HSE06 gives trigonal Li$_{2}$MnF$_{6}$ (lithium hexafluoromanganate(IV)) (P$\bar{3}$m1) a calculated E$_{g}$^dir of 5.13 eV.
HSE06 gives monoclinic VSnSrO$_{5}$ (C2/c) a calculated E$_{g}$^dir of 2.86 eV and a calculated band gap in the presence of spin-orbit coupling of 2.77 eV.
HSE06 predicts that C17H14BrFO2S (P-1) has a calculated E$_{g}$^dir of 4.31 eV and a calculated band gap in the presence of spin-orbit coupling of 4.25 eV.
HSE06 predicts that monoclinic Sr$_{2}$OBrCl (C2/m) has a calculated E$_{g}$^dir of 4.90 eV and a calculated band gap in the presence of spin-orbit coupling of 4.84 eV.
r²SCAN+U+rVV10 predicts that Cs3Cu2Cl7 (Ccce) has a calculated E$_{g}$^dir of 1.32 eV.
HSE06 gives K3CdNi2F9 (P-3m1) a calculated E$_{g}$^dir of 5.94 eV.
HSE06 predicts that Li2CoI4 (I-42m) has a calculated E$_{g}$^dir of 3.46 eV and a calculated band gap in the presence of spin-orbit coupling of 3.19 eV.
HSE06 predicts that triclinic CaGeO$_{3}$ (calcium metagermanate) (P$\bar{1}$) has a calculated E$_{g}$^dir of 5.22 eV and a calculated band gap in the presence of spin-orbit coupling of 5.22 eV.